Computed values

Task: estimate the HSE06 + SOC result for p-type conduction in HgAl2S4 (I-4).
Answer: S (600 K, doping 1e+18 cm⁻³) 814 uV/K, S (600 K, doping 1e+19 cm⁻³) 616 uV/K, S (600 K, doping 1e+20 cm⁻³) 417 uV/K and S (600 K, doping 1e+21 cm⁻³) 219 uV/K

Task: estimate the r²SCAN + SOC result for p-type conduction in Ag2S (Cmcm).
Answer: S (600 K, doping 1e+18 cm⁻³) 718 uV/K, S (600 K, doping 1e+19 cm⁻³) 519 uV/K, S (600 K, doping 1e+20 cm⁻³) 323 uV/K and S (600 K, doping 1e+21 cm⁻³) 147 uV/K

Q: What does HSE06 + SOC give for p-type conduction in Mo2Se3S (P3m1)?
A: The S (600 K, doping 1e+18 cm⁻³) is 574 uV/K, the S (600 K, doping 1e+19 cm⁻³) is 377 uV/K, the S (600 K, doping 1e+20 cm⁻³) is 194 uV/K and the S (600 K, doping 1e+21 cm⁻³) is 71 uV/K.

Q: What does HSE06 + SOC give for p-type conduction in Ba2In2O5 (P4/mmm)?
A: The S (600 K, doping 1e+18 cm⁻³) is 654 uV/K, the S (600 K, doping 1e+19 cm⁻³) is 456 uV/K, the S (600 K, doping 1e+20 cm⁻³) is 259 uV/K and the S (600 K, doping 1e+21 cm⁻³) is 84 uV/K.

Task: estimate the r²SCAN + SOC result for p-type conduction in Sr2HfZrO6 (Fm-3m).
Answer: S (600 K, doping 1e+18 cm⁻³) 813 uV/K, S (600 K, doping 1e+19 cm⁻³) 615 uV/K, S (600 K, doping 1e+20 cm⁻³) 417 uV/K and S (600 K, doping 1e+21 cm⁻³) 223 uV/K

Task: estimate the HSE06 + SOC result for negative charge carriers (e⁻) in C14H6AgN7O3 (Cm).
Answer: S (600 K, doping 1e+18 cm⁻³) -753 uV/K, S (600 K, doping 1e+19 cm⁻³) -554 uV/K, S (600 K, doping 1e+20 cm⁻³) -356 uV/K and S (600 K, doping 1e+21 cm⁻³) -157 uV/K

Task: estimate the r²SCAN + SOC result for holes in BaAg2SnSe4 (I222) (remark: The undoped crystal's own electrons and holes change the coefficient by 10 μV/K or more up to 10¹⁸ per cm³ at 600 K and up to 10¹⁹ at 900 K, and the second set's often at heavier doping and lower temperature too. Those values hang on the gap, and on giving electrons and holes the same relaxation time. r2SCAN usually makes a gap too narrow. HSE06 gives these bands a gap of 0.88 eV).
Answer: S (600 K, doping 1e+18 cm⁻³) 385 uV/K, S (600 K, doping 1e+19 cm⁻³) 271 uV/K and S (600 K, doping 1e+20 cm⁻³) 108 uV/K

Task: estimate the HSE06 + SOC result for negative charge carriers (e⁻) in HfSnO3 (R-3).
Answer: S (600 K, doping 1e+18 cm⁻³) -728 uV/K, S (600 K, doping 1e+19 cm⁻³) -530 uV/K, S (600 K, doping 1e+20 cm⁻³) -332 uV/K and S (600 K, doping 1e+21 cm⁻³) -134 uV/K

Task: estimate the HSE06 + SOC result for p-type conduction in Bi2Se3 (C2/m).
Answer: S (600 K, doping 1e+18 cm⁻³) 511 uV/K, S (600 K, doping 1e+19 cm⁻³) 425 uV/K, S (600 K, doping 1e+20 cm⁻³) 238 uV/K and S (600 K, doping 1e+21 cm⁻³) 90 uV/K

Q: What does HSE06 + SOC give for p-type conduction in Ag2Zn2TeO6 (C2/m)?
A: The S (600 K, doping 1e+18 cm⁻³) is 693 uV/K, the S (600 K, doping 1e+19 cm⁻³) is 494 uV/K, the S (600 K, doping 1e+20 cm⁻³) is 298 uV/K and the S (600 K, doping 1e+21 cm⁻³) is 115 uV/K.

Q: What does r²SCAN + SOC give for p-type conduction in U2SiO8·2H2O (Fddd)?
A: The S (600 K, doping 1e+18 cm⁻³) is 670 uV/K, the S (600 K, doping 1e+19 cm⁻³) is 472 uV/K, the S (600 K, doping 1e+20 cm⁻³) is 277 uV/K and the S (600 K, doping 1e+21 cm⁻³) is 100 uV/K.

Task: estimate the r²SCAN + SOC result for negative charge carriers (e⁻) in Rb4Mg3H10 (Cmce).
Answer: S (600 K, doping 1e+18 cm⁻³) -590 uV/K, S (600 K, doping 1e+19 cm⁻³) -393 uV/K, S (600 K, doping 1e+20 cm⁻³) -210 uV/K and S (600 K, doping 1e+21 cm⁻³) -72 uV/K

Q: What does r²SCAN + SOC give for negative charge carriers (e⁻) in Ba2VN3 (Cmce)?
A: The S (600 K, doping 1e+18 cm⁻³) is -609 uV/K, the S (600 K, doping 1e+19 cm⁻³) is -411 uV/K, the S (600 K, doping 1e+20 cm⁻³) is -224 uV/K and the S (600 K, doping 1e+21 cm⁻³) is -85 uV/K.

Q: What does HSE06 + SOC give for p-type conduction in Sr4SnO6 (R-3c) (remark: The holes are so heavy that they may hop rather than move in bands, which the calculation assumes)?
A: The S (600 K, doping 1e+18 cm⁻³) is 865 uV/K, the S (600 K, doping 1e+19 cm⁻³) is 667 uV/K, the S (600 K, doping 1e+20 cm⁻³) is 468 uV/K and the S (600 K, doping 1e+21 cm⁻³) is 270 uV/K.

Task: estimate the r²SCAN + SOC result for p-type conduction in Li3Sc(BO3)2 (P21/c).
Answer: S (600 K, doping 1e+18 cm⁻³) 789 uV/K, S (600 K, doping 1e+19 cm⁻³) 591 uV/K, S (600 K, doping 1e+20 cm⁻³) 393 uV/K and S (600 K, doping 1e+21 cm⁻³) 199 uV/K

Q: What does r²SCAN + SOC give for p-type conduction in tetragonal Y2Ge2O7 (remark: The holes are so heavy that they may hop rather than move in bands, which the calculation assumes)?
A: The S (600 K, doping 1e+18 cm⁻³) is 851 uV/K, the S (600 K, doping 1e+19 cm⁻³) is 653 uV/K, the S (600 K, doping 1e+20 cm⁻³) is 454 uV/K and the S (600 K, doping 1e+21 cm⁻³) is 257 uV/K.

Q: What does r²SCAN + SOC give for negative charge carriers (e⁻) in YScO3 (P63/mmc)?
A: The S (600 K, doping 1e+18 cm⁻³) is -694 uV/K, the S (600 K, doping 1e+19 cm⁻³) is -496 uV/K, the S (600 K, doping 1e+20 cm⁻³) is -297 uV/K and the S (600 K, doping 1e+21 cm⁻³) is -106 uV/K.

Task: estimate the HSE06 + SOC result for negative charge carriers (e⁻) in Sr2Sb2O7 (Imma).
Answer: S (600 K, doping 1e+18 cm⁻³) -442 uV/K, S (600 K, doping 1e+19 cm⁻³) -248 uV/K and S (600 K, doping 1e+20 cm⁻³) -90 uV/K

Q: What does HSE06 + SOC give for electrons in Ca3V2O8 (C2/m)?
A: The S (600 K, doping 1e+18 cm⁻³) is -742 uV/K, the S (600 K, doping 1e+19 cm⁻³) is -544 uV/K, the S (600 K, doping 1e+20 cm⁻³) is -347 uV/K and the S (600 K, doping 1e+21 cm⁻³) is -160 uV/K.

Q: What does r²SCAN + SOC give for p-type conduction in C4H14CaN2O7 (P-1)?
A: The S (600 K, doping 1e+18 cm⁻³) is 743 uV/K, the S (600 K, doping 1e+19 cm⁻³) is 545 uV/K, the S (600 K, doping 1e+20 cm⁻³) is 346 uV/K and the S (600 K, doping 1e+21 cm⁻³) is 143 uV/K.

Task: estimate the HSE06 + SOC result for p-type conduction in NbO(AsO4) (P4/n).
Answer: S (600 K, doping 1e+18 cm⁻³) 825 uV/K, S (600 K, doping 1e+19 cm⁻³) 627 uV/K, S (600 K, doping 1e+20 cm⁻³) 429 uV/K and S (600 K, doping 1e+21 cm⁻³) 232 uV/K

Task: estimate the r²SCAN + SOC result for p-type conduction in YF3 (P-3c1).
Answer: S (600 K, doping 1e+18 cm⁻³) 766 uV/K, S (600 K, doping 1e+19 cm⁻³) 568 uV/K, S (600 K, doping 1e+20 cm⁻³) 371 uV/K and S (600 K, doping 1e+21 cm⁻³) 185 uV/K

Q: What does r²SCAN + SOC give for holes in CsNa3Li12Ge4O16 (I4/m)?
A: The S (600 K, doping 1e+18 cm⁻³) is 761 uV/K, the S (600 K, doping 1e+19 cm⁻³) is 562 uV/K, the S (600 K, doping 1e+20 cm⁻³) is 364 uV/K and the S (600 K, doping 1e+21 cm⁻³) is 171 uV/K.

Task: estimate the r²SCAN + SOC result for p-type conduction in HgGa4P4Se (R3m) (remark: The undoped crystal's own electrons and holes change the coefficient by 10 μV/K or more up to 10¹⁸ per cm³ at 900 K, and the second set's often at heavier doping and lower temperature too. Those values hang on the gap, and on giving electrons and holes the same relaxation time. r2SCAN usually makes a gap too narrow. HSE06 gives these bands a gap of 1.53 eV).
Answer: S (600 K, doping 1e+18 cm⁻³) 542 uV/K, S (600 K, doping 1e+19 cm⁻³) 346 uV/K, S (600 K, doping 1e+20 cm⁻³) 172 uV/K and S (600 K, doping 1e+21 cm⁻³) 65 uV/K

Q: What does r²SCAN + SOC give for holes in Li2ZnSnS4 (Pc)?
A: The S (600 K, doping 1e+18 cm⁻³) is 696 uV/K, the S (600 K, doping 1e+19 cm⁻³) is 498 uV/K, the S (600 K, doping 1e+20 cm⁻³) is 306 uV/K and the S (600 K, doping 1e+21 cm⁻³) is 137 uV/K.

Q: What does r²SCAN + SOC give for holes in ZnAl2Se3S (P1)?
A: The S (600 K, doping 1e+18 cm⁻³) is 749 uV/K, the S (600 K, doping 1e+19 cm⁻³) is 551 uV/K, the S (600 K, doping 1e+20 cm⁻³) is 355 uV/K and the S (600 K, doping 1e+21 cm⁻³) is 169 uV/K.

Task: estimate the r²SCAN + SOC result for electrons in pyrite-type PtP2 (Pa-3) (remark: The undoped crystal's own electrons and holes change the coefficient by 10 μV/K or more up to 10¹⁸ per cm³ at 900 K, and the second set's often at heavier doping and lower temperature too. Those values hang on the gap, and on giving electrons and holes the same relaxation time. r2SCAN usually makes a gap too narrow. HSE06 gives these bands a gap of 1.69 eV).
Answer: S (600 K, doping 1e+18 cm⁻³) -692 uV/K, S (600 K, doping 1e+19 cm⁻³) -496 uV/K, S (600 K, doping 1e+20 cm⁻³) -312 uV/K and S (600 K, doping 1e+21 cm⁻³) -170 uV/K

Task: estimate the r²SCAN + SOC result for p-type conduction in β-Zn2V2O7 (C2/m).
Answer: S (600 K, doping 1e+18 cm⁻³) 761 uV/K, S (600 K, doping 1e+19 cm⁻³) 562 uV/K, S (600 K, doping 1e+20 cm⁻³) 366 uV/K and S (600 K, doping 1e+21 cm⁻³) 179 uV/K

Q: What does r²SCAN + SOC give for holes in Cu2ZrS3 (C2/m) (remark: The undoped crystal's own electrons and holes change the coefficient by 10 μV/K or more up to 10¹⁸ per cm³ at 600 K and up to 10¹⁹ at 900 K, and the second set's often at heavier doping and lower temperature too. Those values, of which some even have their sign reversed, hang on the gap, and on giving electrons and holes the same relaxation time. r2SCAN usually makes a gap too narrow. HSE06 gives these bands a gap of 1.39 eV)?
A: The S (600 K, doping 1e+18 cm⁻³) is 548 uV/K, the S (600 K, doping 1e+19 cm⁻³) is 532 uV/K, the S (600 K, doping 1e+20 cm⁻³) is 338 uV/K and the S (600 K, doping 1e+21 cm⁻³) is 158 uV/K.

Task: estimate the HSE06 + SOC result for negative charge carriers (e⁻) in LiLa4AuO8 (Cmmm).
Answer: S (600 K, doping 1e+18 cm⁻³) -657 uV/K, S (600 K, doping 1e+19 cm⁻³) -458 uV/K, S (600 K, doping 1e+20 cm⁻³) -260 uV/K and S (600 K, doping 1e+21 cm⁻³) -75 uV/K

Task: estimate the HSE06 + SOC result for p-type conduction in Ba2Ag2TeSF2 (P4mm).
Answer: S (600 K, doping 1e+18 cm⁻³) 582 uV/K, S (600 K, doping 1e+19 cm⁻³) 385 uV/K, S (600 K, doping 1e+20 cm⁻³) 195 uV/K and S (600 K, doping 1e+21 cm⁻³) 87 uV/K

Task: estimate the HSE06 + SOC result for negative charge carriers (e⁻) in InSnF3 (Cm).
Answer: S (600 K, doping 1e+18 cm⁻³) -689 uV/K, S (600 K, doping 1e+19 cm⁻³) -491 uV/K, S (600 K, doping 1e+20 cm⁻³) -297 uV/K and S (600 K, doping 1e+21 cm⁻³) -122 uV/K